Calculations on the gas-phase reaction BH2(OiPr) → BH2(OH) + propene with transition-state theory on ωB97M(2)//PBE0-D3(BJ) (remark: not checked against measurements) yield a log10 k_uni (s⁻¹) in the high-pressure limit at 200 °C of -14.4, a log10 k_uni (s⁻¹) in the high-pressure limit at 300 °C of -9.4 and a log10 k_uni (s⁻¹) in the high-pressure limit at 400 °C of -5.8.

With rev-vdW-DF2, we obtain for adsorbed Al(C2H5) on Al/Ni-terminated NiAl(110) a closest Al(ads)–Ni(surf) contact of 2.37 Å, a shortest adsorbate-surface Al-Al bond length of 2.80 Å, an adsorbate Al–C bond length of 1.97 Å, an adsorbate C–H bond length of 1.10 Å and an intra-adsorbate C–C bond length of 1.54 Å.

With B3LYP-D4/C-PCM, we obtain for the fourth intermediate in the aqueous cleavage of the Si-O bond of SiF3-OSi(NH2)3 (a cluster model of silicon oxynitride) by HF2⁻ (3 further explicit waters, etchant at 1 mol/L, associative path; at this point: adduct) a distance between the central Si and the leaving O of 1.637 Å.

With LAK on r2SCAN geometries, we obtain for an O atom (bonded to 1 In and 3 Zn; 3.22 Å from the defect) at an O vacancy holding one H (charge -1; as H on metal; the missing O was bonded to 1 In, 1 Ga and 1 Zn; nearest metals Ga at 2.1 Å, Zn at 2.3 Å, Zn at 3.1 Å, In at 3.4 Å and Zn at 3.5 Å) in amorphous phase of In-Ga-Zn-O with 1:3:6 cation stoichiometry (remark: such values missed their lab check; a learned potential made the glass; it may ionize in a larger cell; metals trap two of the electrons, and in HSE06 such forms are almost never as stable as charge +1) a ¹⁷O NMR quadrupolar coupling parameter C_Q of 2.45 MHz.

Calculations on P on Y's site in rhombohedral YOF (R-3m) (in the growth that favours it most, with chemical potentials relative to the elements of 0 eV for P and -3.99 eV for Y) with r2SCAN with HSE06 band edges (remark: not checked against measurements) yield a formation energy in the +2 charge state with the Fermi level at the valence band maximum of -4.88 eV, a formation energy in the 0 charge state with the Fermi level at the valence band maximum of 3.24 eV and a formation energy for EF in the middle of the band gap of 1.76 eV.

With DFT-HSE06, we obtain for Ca on Si's site in 4H-SiC (P63mc) (4H polytype, quasi-cubic (k) Si site, charge +1, 3 unpaired electrons) (remark: its small supercell probably lowers the symmetry; from a small supercell, whose images affect the defect strongly) a d_Ca–C (3 nearest C) of 2.23 Å, a longitudinal force constant ΦL(Ca–C) for the 3 C atoms nearest to Ca of 7.9 eV/Å², a Ca–C distance (4th nearest C atom) of 2.30 Å and a bond-stretching force constant k between Ca and its 4th closest C atom of 6.1 eV/Å².

With B2GP-PLYP-D3(BJ)//ωB97X-D3(BJ), we obtain for the gas-phase dissociation Rh(CO)3 → Rh(CO)2 + CO (remark: not checked against measurements) a bond dissociation energy at 0 K of 1.46 eV.

Calculations on the gas-phase reaction GeCl3(OSiMe3) → GeCl3 + OSiMe3 with a collision-limit estimate on r2SCAN-D4//PBE0-D3(BJ) (remark: not checked against measurements) yield an upper bound on log10(k∞/s⁻¹) at 200 °C of -24.6, an upper bound on log10(k∞/s⁻¹) at 300 °C of -16.8 and an upper bound on log10(k∞/s⁻¹) at 400 °C of -11.3.

Calculations on a surface Ni atom (bonded to 5 Si, and to As of the adsorbate; 0.1 Å below the adsorbate-free surface's top heavy atom) beside reacted AsH3 (split into AsH (on Ni and Si) and 2 × H (on Si)) on clean NiSi(010) (Pnma setting, b the shortest axis) (surface coverage 0.89 nm⁻²) with RPBE ΔSCF on r2SCAN+rVV10 geometries (remark: its lab check passed, but had no case like this; the thin slab distorts; the surface is metastable, as it has a lower form; other products may be lower) yield a Ni 2p3/2 binding energy shift relative to the substrate peak of -0.55 eV.

With DFT-r2SCAN, we obtain for an In atom (bonded to 6 O; 3.59 Å from the defect) at an O vacancy holding two H (charge +2; as one H on metal and a hydroxyl; the missing O was bonded to 1 In and 3 Zn; nearest metals Zn at 2.0 Å, Zn at 2.3 Å, Zn at 2.4 Å, In at 2.4 Å and Zn at 3.2 Å) in a-InZnO (In:Zn = 1:3) (remark: not checked against measurements; a learned potential made the glass; without the cell's charged background, about 0.2 eV higher per unit of positive charge; with the core hole its sign may differ) an initial-state In 1s binding energy relative to the average for indium in the defect-free film of -0.13 eV and a ΔEB(In 1s, initial state) with respect to the same site in the defect-free cell of 0.05 eV.

With DFT-r2SCAN, we obtain for an O atom (bonded to 2 In and 1 Zn; to 3 In and 1 Zn without the defect; 2.26 Å from the defect) at an O vacancy (charge 0; the missing O was bonded to 3 In and 1 Ga; nearest metals In at 2.2 Å, Ga at 2.2 Å, In at 2.4 Å, In at 2.8 Å and In at 3.0 Å) in reduced-density amorphous InGaZnO4 (ρ = 5.53 g cm⁻³) (remark: not checked against measurements; a learned potential made the glass; with the core hole its sign may differ) an initial-state O 1s binding energy relative to the average for oxygen in the defect-free film of 0.15 eV and a ΔEB(O 1s, initial state) with respect to the same site in the defect-free cell of 0.38 eV.

Calculations on the boron–krypton neutral-atom pair in isolation (energetically lowest electronic state obtained) with scalar-relativistic r2SCAN yield an energy spacing of the two most stable electronic configurations identified at an interatomic distance of 1 Å of 0.80 eV, an energy spacing of the two most stable electronic configurations identified at an interatomic distance of 1.1 Å of 0.67 eV, an energy spacing of the two most stable electronic configurations identified at an interatomic distance of 1.2 Å of 0.49 eV, an energy spacing of the two most stable electronic configurations identified at an interatomic distance of 1.3 Å of 0.35 eV, an energy spacing of the two most stable electronic configurations identified at an interatomic distance of 1.4 Å of 0.30 eV and an energy spacing of the two most stable electronic configurations identified at an interatomic distance of 1.5 Å of 0.33 eV.

Calculations on the reaction Ru(chd)(CO)2* + H2 → Ru(chd)(CO)(H2)* + CO (with the co-reactant's H-H bond parted) on amorphous Si3N4 with 4.3 NH2 and 4.3 NH per nm², carrying the product of Ru(chd)(CO)3 → Ru(chd)(CO)2* + CO (1.16 nm² cell) with HSE06-D3(BJ)//r2SCAN+rVV10 (remark: not checked against measurements; its edge-sharing tetrahedra may be unusually reactive; one patch of a glass that a learned potential made; the slab has a lower form) yield a reaction energy to the adsorbed products, relative to the separated reactants of 1.08 eV, a ΔE_rxn (separated reactants → separated products) of 1.40 eV and a byproduct desorption energy, E_des of 0.32 eV.

With RPBE on rescaled rev-vdW-DF2 geometries, we obtain for the N_Si defect in the topmost plane of the Si-terminated (021) surface of ZrSi2 (axes c < a < b, N relaxes off the site) (remark: the same calculation in rev-vdW-DF2 missed its lab check on pure metals) a ΔE_sub (N from NH3(g) − 3/2 H2(g), Si to Si(s)) of 0.58 eV and a seg. energy (ref. like site at depth 5.6 Å, negative favors this site) of -2.14 eV.

Calculations on sphalerite-type AlN with Zr occupying 6.25% of the cation sublattice and compensating vacancies occupying 2.08% of it (unstressed, disorder represented by a single Al44Zr3N48 quasirandom cell) with r2SCAN+rVV10 (remark: the same calculation in HSE06 missed its lab check) yield a calculated band gap (counting any defect levels) of 2.22 eV.

With PBEsol on HSE06 geometries, we obtain for scandium at a substitutional site (ScSi) in silicon-I (charge 0, spin 1/2, about Cs symmetry, nucleus: Si with 4 Si at 2.35 to 2.36 Å, 7.19 Å from the atom with the most spin) (remark: sensitive to the k-mesh; the isotropic part lacks core polarization) a Fermi-contact hyperfine coupling a for silicon-29 of -3.04 MHz and a ²⁹Si anisotropic hyperfine parameter b (with A∥ = a + 2b) of -1.29 MHz.

With DFT-r2SCAN, we obtain for ZnO in the P63mc structure containing 8.8×10²⁰ gallium impurities per cubic centimeter on 2.08% of the zinc lattice positions (neutral dopants arranged periodically, fixed undoped r2SCAN cell, without spin-orbit interaction) (remark: the same calculation in HSE06 missed its lab check) an EF relative to the VB edge of 2.250 eV, a shift of the absorption edge to higher energy of 1.134 eV, an electron effective mass from the plasma frequency of 0.437 mₑ and a bare plasma energy of 1.67 eV.

Calculations on conversion of surface-bound cyclo[CH(O)CH2CH2CHCHCH] to cyclo[CH(O)CH2CHCHCHCH] by O adatoms, with OH* as co-product, on Ru(10-15) with optB88-vdW//rev-vdW-DF2 (remark: not checked against measurements) yield a reaction energy at infinite separation of the adsorbed species of -0.03 eV.

With transition-state theory on HSE06-D3(BJ)//r2SCAN+rVV10, we obtain for the reaction Si2H6(g) → Si2H5* + H* (dissociative adsorption) at the two atoms of one dimer (bare Si and bare Si) on clean Si(001)-(2×1) surface with a nearby Sn atom in the nearest equivalent top site without a bond to the reaction site (cell cross-section 2.36 nm² parallel to the surface) (remark: r2SCAN+rVV10 missed its lab check on barriers) a decadic logarithm of the rate per available site in 1/s, from the gas phase over the barrier, at 1 Torr and 600 °C of 4.1, a decadic logarithm of the rate per available site in 1/s, from the gas phase over the barrier, at 1 Torr and 800 °C of 3.6, a decadic logarithm of the rate per available site in 1/s, from the gas phase over the barrier, at 1 Torr and 1000 °C of 3.3, a log k (base 10, s⁻¹) referenced to the adsorbed state, T = 400 °C of 9.8, a log k (base 10, s⁻¹) referenced to the adsorbed state, T = 600 °C of 10.2 and a log k (base 10, s⁻¹) referenced to the adsorbed state, T = 800 °C of 10.4.

Calculations on gaseous Mo(iPrCp) (name: (isopropylcyclopentadienyl)molybdenum) with ωB97X-D3(BJ) yield a length of the shortest bond between central Mo and ligand C of 2.322 Å and a max. central atom-ligand distance d(Mo-C) of 2.577 Å.

Calculations on the reaction O-H* + O-SiH3* → (O)2SiH2* + H2 (later ligand exchange; following O-H* + SiH3(NiPr2) → O-SiH3* + HNiPr2; the grafted Si is bonded to one O of the surface) on hydroxylated alpha-Al2O3 (0001) surface with 15.3 bridging OH groups per square nanometre (cell cross-section 1.37 nm² parallel to the surface) with transition-state theory on HSE06-D3(BJ)//r2SCAN+rVV10 (remark: r2SCAN+rVV10 missed its lab check on barriers) yield a log10 of the rate constant in s⁻¹ at 100 °C of -4.6, a log10 of the rate constant in s⁻¹ at 200 °C of -1.1, a log10 of the rate constant in s⁻¹ at 300 °C of 1.2 and a log10 of the rate constant in s⁻¹ at 400 °C of 2.9.

Calculations on an isolated [0001] wire in vacuum, 0.48 nm in diameter, of molybdenum phosphide (MoP) (P-6m2) (modeled as a periodic Mo2P2 cell of 4 atoms) with PBEsol + non-self-consistent spin-orbit coupling on rescaled r2SCAN geometries (remark: partly reconstructed from the ideal cut) yield a smearing-broadened DOS(EF) for an in-gap Fermi level of 0.0036 states/(eV atom).

With ωB97M-V//ωB97X-D3(BJ), we obtain for FeBr2⁻ formation through loss of neutral CO in DEA to gaseous FeBr2(CO) (remark: not checked against measurements) a thermodynamic threshold energy at 0 K of -1.78 eV.

Calculations on the gas-phase dissociation Htfac⁻ → tfac⁻ + H (parent molecule: trifluoroacetylacetone (enol), tfac: the neutral radical of the trifluoroacetylacetonato ligand) with ωB97M-V//ωB97X-D3(BJ) (remark: not checked against measurements) yield a dissociation energy at 0 K of 1.40 eV.

Calculations on the gas-phase DEA reaction PtBr4 + e⁻ → PtBr3 + Br⁻ with B2GP-PLYP-D3(BJ)//ωB97X-D3(BJ) (remark: not checked against measurements; a ground state's spin is unsure) yield a thermodynamic threshold energy at 0 K of -1.48 eV.

With HSE06 on r2SCAN+rVV10 geometries, we obtain for Pca2₁ HfO2 with 9.38% Pb on cation sites, compensated by vacancies on 4.69% of O sites (at zero stress, one Hf29Pb3O61 SQS realization, spatially uniform switching, roles of polar and spacer layers exchanged) a calculated band gap (at the transition state) of 4.18 eV.

With r2SCAN with semicore states, we obtain for an O atom (bonded to 2 In, 1 Ga and 1 Zn at 1.93 to 2.31 Å) in amorphous phase of In-Ga-Zn-O with 2:2:1 cation stoichiometry (non-defective cell, melt-quench realization 2) (remark: such values missed their lab check; a learned potential made the glass) a ¹⁷O NMR quadrupolar coupling parameter C_Q of -1.74 MHz.

Calculations on NiCp2 adsorbed on bare TiN(100) (coverage 0.86 per nm², reacted: split into NiC5H5 (on N) and C5H5 (on Ti), 5 Ni-C bonds opened) with r2SCAN+rVV10 (remark: this method missed its lab check; other products may be lower) yield a reaction energy for chemisorption from the gas, with reaction at the surface (negative = exothermic) of -2.32 eV.

Calculations on the reaction SiH3* → SiH2* + H* on Si-terminated C49-TiSi2(021) (axes a < c < b) with RPBE//rev-vdW-DF2 (remark: not checked against measurements) yield a reaction energy at infinite separation of the adsorbed species of 0.04 eV.

With rev-vdW-DF2, we obtain for an adlayer of cod on Ir(211) (1.82 nm² cell, cod: 1,5-cyclooctadiene) a Φ(θ = 0.5 nm⁻²) of 4.80 eV, a Δq_Bader per adsorbate (mean, negative for electron gain) at 0.5 nm⁻² of 0.01 e, a Φ(θ = 1.1 nm⁻²) of 4.32 eV, a Δq_Bader per adsorbate (mean, negative for electron gain) at 1.1 nm⁻² of -0.06 e, a Φ(θ = 1.6 nm⁻²) of 4.01 eV and a Δq_Bader per adsorbate (mean, negative for electron gain) at 1.6 nm⁻² of -0.15 e.

With PBEsol (partly with r2SCAN force constants) + T-matrix and Boltzmann transport, we obtain for manganese substituting for aluminum (MnAl) in 2H-aluminum nitride (charge q = 0, 2S = 4, direction-averaged) (remark: the same calculation in r2SCAN missed its lab check; leaves out scattering by the defect's spin or reorientation; sensitive to a small gap between the defect's levels) a critical defect density nc for a 10% loss of lattice thermal conductivity (LTC) at 300 K of 3.4e+18 cm^-3 and a critical defect density nc for a 50% loss of lattice thermal conductivity (LTC) at 300 K of 5.6e+19 cm^-3.

With DFT-r2SCAN, we obtain for a calcium vacancy (VCa) in calcium disilicide (CaSi2) (R-3m) (remark: not checked against measurements) a migration volume in the basal plane of 4.0 Å³, an effective attempt frequency from the Vineyard formula, within the basal plane of 9.2 THz and an absolute value of the imaginary vibrational frequency at the transition state for diffusion within the basal plane of 2.2 THz.